Calculated properties

Task: estimate the r²SCAN result for orthorhombic TiNiSi (remark: may be too low, without LO-TO splitting).
Answer: highest phonon frequency 445 cm-1

Q: What does r²SCAN+rVV10 give for orthorhombic barium magnesium phosphide Ba$_{2}$MgP$_{2}$ (space group Ibam, no. 72)?
A: The highest phonon frequency is 343 cm-1, the highest longitudinal phonon frequency at gamma is 343 cm-1, the mean phonon frequency is 163 cm-1, the Debye temperature of the mean phonon frequency is 313 K, the widest phonon gap is 0 cm-1 and the zero point energy is 30.3 meV/atom.

Task: estimate the r²SCAN result for orthorhombic lanthanum silver oxide LaAgO$_{3}$ (space group Pbcm, no. 57).
Answer: highest phonon frequency 648 cm-1, highest longitudinal phonon frequency at gamma 648 cm-1, mean phonon frequency 302 cm-1, Debye temperature of the mean phonon frequency 580 K, widest phonon gap 49 cm-1 and zero point energy 56.2 meV/atom

Q: What does r²SCAN+U give for monoclinic SrFeTeO$_{6}$ (space group C2, no. 5)?
A: The highest phonon frequency is 726 cm-1, the highest longitudinal phonon frequency at gamma is 725 cm-1, the mean phonon frequency is 368 cm-1, the Debye temperature of the mean phonon frequency is 705 K, the widest phonon gap is 23 cm-1 and the zero point energy is 68.4 meV/atom.

Q: What does r²SCAN+rVV10 give for Cs4SnBr6 (space group R-3c)?
A: The highest phonon frequency is 140 cm-1, the highest longitudinal phonon frequency at gamma is 140 cm-1, the mean phonon frequency is 68 cm-1, the Debye temperature of the mean phonon frequency is 131 K, the widest phonon gap is 0 cm-1 and the zero point energy is 12.7 meV/atom.

Task: estimate the r²SCAN result for rhombohedral Cm$_{6}$HfO$_{12}$ (space group R$\bar{3}$, no. 148) (remark: may be too low, without LO-TO splitting).
Answer: highest phonon frequency 675 cm-1

Q: What does r²SCAN give for monoclinic lithium silver ruthenium oxide LiAg$_{3}$Ru$_{2}$O$_{6}$ (space group C2/m, no. 12) (remark: may be too low, without LO-TO splitting)?
A: The highest phonon frequency is 635 cm-1.

Task: estimate the r²SCAN+rVV10 result for hexagonal cesium gadolinium sulfide CsGdS$_{2}$ (space group P6$_{3}$/mmc, no. 194).
Answer: highest phonon frequency 286 cm-1, mean phonon frequency 150 cm-1, Debye temperature of the mean phonon frequency 287 K, widest phonon gap 30 cm-1, zero point energy 27.8 meV/atom and isochoric specific heat at 298 K 0.267 J/(g K)

Task: estimate the r²SCAN result for perovskite LaErO$_{3}$.
Answer: highest phonon frequency 630 cm-1, mean phonon frequency 273 cm-1, Debye temperature of the mean phonon frequency 523 K, widest phonon gap 50 cm-1, zero point energy 50.7 meV/atom and isochoric specific heat at 298 K 0.297 J/(g K)

Q: What does r²SCAN give for monoclinic sodium copper fluoride NaCu$_{3}$F$_{7}$ (space group C2/c, no. 15)?
A: The highest phonon frequency is 608 cm-1, the highest longitudinal phonon frequency at gamma is 608 cm-1, the mean phonon frequency is 258 cm-1, the Debye temperature of the mean phonon frequency is 495 K, the widest phonon gap is 0 cm-1 and the zero point energy is 47.9 meV/atom.

Task: estimate the r²SCAN+rVV10 result for rhombohedral Mg$_{2}$TeS (space group R3m, no. 160).
Answer: highest phonon frequency 394 cm-1, highest longitudinal phonon frequency at gamma 394 cm-1, mean phonon frequency 199 cm-1, Debye temperature of the mean phonon frequency 382 K, widest phonon gap 18 cm-1 and zero point energy 37.0 meV/atom

Q: What does r²SCAN+rVV10 give for monoclinic scandium(III) telluride (space group C2/m, no. 12) (remark: may be too low, without LO-TO splitting)?
A: The highest phonon frequency is 267 cm-1.

Q: What does r²SCAN give for rhombohedral sodium barium iridium oxide NaBa$_{3}$IrO$_{6}$ (space group R$\bar{3}$c, no. 167) (remark: may be too low, without LO-TO splitting)?
A: The highest phonon frequency is 634 cm-1.

Q: What does r²SCAN give for rhombohedral Ca$_{3}$Al$_{2}$(SeO$_{3}$)$_{6}$ (space group R$\bar{3}$c, no. 167)?
A: The highest phonon frequency is 881 cm-1, the highest longitudinal phonon frequency at gamma is 881 cm-1, the mean phonon frequency is 383 cm-1, the Debye temperature of the mean phonon frequency is 736 K, the widest phonon gap is 56 cm-1 and the zero point energy is 71.3 meV/atom.

Task: estimate the r²SCAN result for monoclinic europium tin fluoride EuSnF$_{7}$ (space group P2$_{1}$, no. 4).
Answer: highest phonon frequency 645 cm-1, highest longitudinal phonon frequency at gamma 636 cm-1, mean phonon frequency 264 cm-1, Debye temperature of the mean phonon frequency 507 K, widest phonon gap 64 cm-1 and zero point energy 49.1 meV/atom

Q: What does r²SCAN give for cubic chromium aluminum silicide Cr$_{4}$Al$_{13}$Si$_{4}$ (space group F$\bar{4}$3m, no. 216)?
A: The highest phonon frequency is 511 cm-1, the mean phonon frequency is 270 cm-1, the Debye temperature of the mean phonon frequency is 518 K, the widest phonon gap is 41 cm-1, the zero point energy is 50.2 meV/atom and the isochoric specific heat at 298 K is 0.671 J/(g K).

Q: What does r²SCAN give for triclinic bismuth zinc vanadium oxide BiZn$_{2}$VO$_{6}$ (space group P$\bar{1}$, no. 2)?
A: The highest phonon frequency is 915 cm-1, the highest longitudinal phonon frequency at gamma is 915 cm-1, the mean phonon frequency is 337 cm-1, the Debye temperature of the mean phonon frequency is 647 K, the widest phonon gap is 115 cm-1 and the zero point energy is 62.7 meV/atom.

Task: estimate the r²SCAN+U result for monoclinic ZnMnSi$_{2}$O$_{6}$ (space group C2/c, no. 15).
Answer: highest phonon frequency 1110 cm-1, highest longitudinal phonon frequency at gamma 1110 cm-1, mean phonon frequency 459 cm-1, Debye temperature of the mean phonon frequency 881 K, widest phonon gap 69 cm-1 and zero point energy 85.4 meV/atom

Q: What does r²SCAN+rVV10 give for ZrP2O6F2 (space group P-3m1)?
A: The highest phonon frequency is 1306 cm-1, the highest longitudinal phonon frequency at gamma is 1291 cm-1, the mean phonon frequency is 485 cm-1, the Debye temperature of the mean phonon frequency is 930 K, the widest phonon gap is 286 cm-1 and the zero point energy is 90.2 meV/atom.

Task: estimate the r²SCAN result for Al(SeO4)F (space group C2/c).
Answer: highest phonon frequency 1017 cm-1, highest longitudinal phonon frequency at gamma 1017 cm-1, mean phonon frequency 442 cm-1, Debye temperature of the mean phonon frequency 849 K, widest phonon gap 188 cm-1 and zero point energy 82.3 meV/atom

Q: What does r²SCAN+rVV10 give for monoclinic Ge$_{3}$SeS$_{2}$ (space group P2$_{1}$/m, no. 11)?
A: The highest phonon frequency is 321 cm-1, the highest longitudinal phonon frequency at gamma is 317 cm-1, the mean phonon frequency is 157 cm-1, the Debye temperature of the mean phonon frequency is 301 K, the widest phonon gap is 6 cm-1 and the zero point energy is 29.2 meV/atom.

Q: What does r²SCAN give for Rh2(SeO3)3 (space group P63/m)?
A: The highest phonon frequency is 879 cm-1, the highest longitudinal phonon frequency at gamma is 879 cm-1, the mean phonon frequency is 380 cm-1, the Debye temperature of the mean phonon frequency is 730 K, the widest phonon gap is 151 cm-1 and the zero point energy is 70.8 meV/atom.

Task: estimate the r²SCAN+U result for tetragonal strontium calcium iron oxide SrCaFeO$_{4}$ (space group I4mm, no. 107) (remark: has imaginary modes; may be too low, without LO-TO splitting).
Answer: highest phonon frequency 612 cm-1

Task: estimate the r²SCAN result for KNaMg2Si4O10F2 (space group C2/m).
Answer: highest phonon frequency 1148 cm-1, mean phonon frequency 468 cm-1, Debye temperature of the mean phonon frequency 898 K, widest phonon gap 129 cm-1, zero point energy 87.1 meV/atom and isochoric specific heat at 298 K 0.794 J/(g K)